Compound & Method & Remark & Result & measured \\
\hline
Fm-3m Ag(100) on I4/mmm Ca4Bi2O(001) & r2SCAN+rVV10 with HSE06 band edges & this method failed a lab check: a barrier's change between two metals on one substrate & electron injection barrier 0.470 eV; hole injection barrier 0.453 eV & - \\
ErAs/InP(110) Schottky contact & r2SCAN with HSE06 band edges & this method failed a lab check: a barrier's change between two contacts on one III–V crystal; this method failed a lab check: a barrier's change between two nitrides or other such compounds on Si or Ge; 4f levels left out & electron injection barrier 0.419 eV; hole injection barrier 0.917 eV & - \\
Fm-3m Pb(111) on R-3m RbSmO2(0001) & r2SCAN+rVV10 with HSE06 band edges & this method failed a lab check: a barrier's change between two metals on one substrate; 4f levels left out & electron injection barrier 4.17 eV; hole injection barrier 0.713 eV & - \\
P42/mnm IrO2(100) on P-421m BaS3(100), fit 3 & r2SCAN+rVV10 with HSE06 band edges & this method failed a lab check: a barrier's change between two metals on one substrate & electron injection barrier 1.56 eV; hole injection barrier 0.889 eV & - \\
Pm-3m PrCd(100) on R-3m CdCl2(0001) & r2SCAN+rVV10 with HSE06 band edges & this method failed a lab check: a barrier's change between two metals on one substrate; 4f levels left out & electron injection barrier 0.143 eV; hole injection barrier 4.72 eV & - \\
cubic NdSb(100) contact on tetragonal KN$_3$(112) & r2SCAN+rVV10 with HSE06 band edges & this method failed a lab check: a barrier's change between two metals on one substrate; 4f levels left out & electron injection barrier 2.10 eV; hole injection barrier 3.42 eV & - \\
R-3m As(0001) on I-42d MgGeP2(101), fit 2 & r2SCAN+rVV10 with HSE06 band edges & this method failed a lab check: a barrier's change between two metals on one substrate & electron injection barrier 1.23 eV; hole injection barrier 0.859 eV & - \\
hexagonal WN(10$\bar{1}$0) contact on cubic K$_3$OI(100) & r2SCAN+rVV10 with HSE06 band edges & this method failed a lab check: a barrier's change between two metals on one substrate & electron injection barrier 1.70 eV; hole injection barrier 0.654 eV & - \\
Fm-3m Ir2P(100) on I4/mmm Sr3Ti2O7(001) & r2SCAN+rVV10 with HSE06 band edges & this method failed a lab check: a barrier's change between two metals on one substrate & electron injection barrier 0.0136 eV; hole injection barrier 3.44 eV & - \\
hexagonal BaAg$_5$(0001) contact on hexagonal CdS(11$\bar{2}$0) & r2SCAN+rVV10 with HSE06 band edges & this method failed a lab check: a barrier's change between two metals on one substrate & electron injection barrier 0.355 eV; hole injection barrier 1.84 eV & - \\
cubic NdSb(100) contact on cubic MgO(100) & r2SCAN+rVV10 with HSE06 band edges & this method failed a lab check: a barrier's change between two metals on one substrate; 4f levels left out & electron injection barrier 3.46 eV; hole injection barrier 3.24 eV & - \\
Au on Cd2SeTe(110) & r2SCAN with HSE06 band edges & this method failed a lab check: a barrier's change between two contacts on one III–V crystal; this method failed a lab check: a barrier's change between two nitrides or other such compounds on Si or Ge & electron injection barrier 0.148 eV; hole injection barrier 0.949 eV & - \\
tetragonal Ba$_2$Nb$_5$O$_9$(001) contact on tetragonal ZnGa$_2$Te$_4$(100) & r2SCAN+rVV10 with HSE06 band edges & this method failed a lab check: a barrier's change between two metals on one substrate & electron injection barrier 1.53 eV; hole injection barrier 0.0111 eV & - \\
W(110)/SrF$_2$(111) (fluorite type) interface & r2SCAN+rVV10 with HSE06 band edges & - & electron injection barrier 3.06 eV & - \\
cubic V(100) contact on orthorhombic SrZrO$_3$(010) & r2SCAN+rVV10 with HSE06 band edges & this method failed a lab check: a barrier's change between two metals on one substrate & electron injection barrier 1.40 eV; hole injection barrier 3.90 eV & - \\
GaN with an amorphous Al$_{0.5}$Hf$_{0.5}$O$_{1.27}$N$_{0.32}$ overlayer & r2SCAN with hybrid band edges & a learned potential made the glass; this method failed a lab check: barrier for electrons & conduction band discontinuity (Al$_{0.5}$Hf$_{0.5}$O$_{1.27}$N$_{0.32}$ minus GaN) 1.82 eV & - \\
hexagonal SrAg$_5$(0001) contact on tetragonal AlInP$_2$(100) [zincblende (110)] & r2SCAN+rVV10 with HSE06 band edges & this method failed a lab check: a barrier's change between two metals on one substrate & electron injection barrier 1.08 eV; hole injection barrier 1.11 eV & - \\
tetragonal TaAs(101) contact on trigonal Li$_2$CeN$_2$(10$\bar{1}$1) & r2SCAN+rVV10 with HSE06 band edges & this method failed a lab check: a barrier's change between two metals on one substrate & electron injection barrier 0.776 eV; hole injection barrier 1.90 eV & - \\
CoSi$_2$(110)/ML GaS & r2SCAN+rVV10 with HSE06 band edges & this method failed a lab check: a barrier's change between two contacts, against spectra & electron injection barrier 0.690 eV; hole injection barrier 2.58 eV & - \\
cubic LaZn(100) contact on cubic CuBr(100) & r2SCAN+rVV10 with HSE06 band edges & this method failed a lab check: a barrier's change between two metals on one substrate & electron injection barrier 1.11 eV; hole injection barrier 1.08 eV & - \\
Sb(0001) on ZnF2(100) (rutile structure) & r2SCAN+rVV10 with HSE06 band edges & - & electron injection barrier 0.671 eV & - \\
Ga on GaSb(001) & r2SCAN with HSE06 band edges & this method failed a lab check: a barrier's change between two contacts on one III–V crystal; this method failed a lab check: a barrier's change between two nitrides or other such compounds on Si or Ge & electron injection barrier 0.504 eV; hole injection barrier 0.0339 eV & Ga on GaSb: Schottky barrier for electrons 0.47 eV (single crystal, (110) face, in situ cleaved, n-type, UPS) \\
W(110) (Im$\bar{3}$m) contact on orthorhombic InBr(010), lattice match 2 & r2SCAN+rVV10 with HSE06 band edges & this method failed a lab check: a barrier's change between two metals on one substrate & electron injection barrier 0.341 eV; hole injection barrier 0.965 eV & - \\
P63/mcm Ti5Si3(0001) on Cmcm Al2TiO5(011) & r2SCAN+rVV10 with HSE06 band edges & this method failed a lab check: a barrier's change between two metals on one substrate & electron injection barrier 0.499 eV; hole injection barrier 4.22 eV & - \\
cubic TiN(100) contact on tetragonal ThOTe(001) & r2SCAN+rVV10 with HSE06 band edges & this method failed a lab check: a barrier's change between two metals on one substrate & electron injection barrier -0.395 eV; hole injection barrier 0.937 eV & - \\
monolayer HfS2 on V(110) & r2SCAN+rVV10 with HSE06 band edges & the sheet didn't stay whole; this method failed a lab check: a barrier's change between two contacts, against spectra & electron injection barrier 0.479 eV; hole injection barrier 1.57 eV & - \\
Ru(0001)/MgAl$_2$O$_4$(001) (spinel type) interface & r2SCAN+rVV10 with HSE06 band edges & - & electron injection barrier 3.21 eV & - \\
cubic TiN(100) contact on cubic Be$_2$C(111) & r2SCAN+rVV10 with HSE06 band edges & this method failed a lab check: a barrier's change between two metals on one substrate & electron injection barrier 1.34 eV; hole injection barrier 0.570 eV & - \\
Pd(001)/Ca-terminated CaSnO$_3$(010) (orthorhombic perovskite type) interface & r2SCAN+rVV10 with HSE06 band edges & - & electron injection barrier 1.18 eV & - \\
monolayer MoSe2 on Pd(110) & r2SCAN+rVV10 with HSE06 band edges & this method failed a lab check: a barrier's change between two contacts, against spectra & electron injection barrier 0.963 eV; hole injection barrier 0.842 eV & - \\
I41/amd YSi2(101) on I41/a HfGeO4(103) & r2SCAN+rVV10 with HSE06 band edges & this method failed a lab check: a barrier's change between two metals on one substrate & electron injection barrier 2.10 eV; hole injection barrier 4.15 eV & - \\
tetragonal FePt(001) contact on tetragonal SrWO$_4$(001) & r2SCAN+rVV10 with HSE06 band edges & this method failed a lab check: a barrier's change between two metals on one substrate & electron injection barrier 1.31 eV; hole injection barrier 4.64 eV & - \\